Computed values

When Pd₂AgSn intermetallic (space group P4/mmm, #123) is calculated with MACE-MPA-0 (machine-learned potential) (remark: without LO-TO splitting), the highest optical phonon frequency at Γ is 160 cm^-1.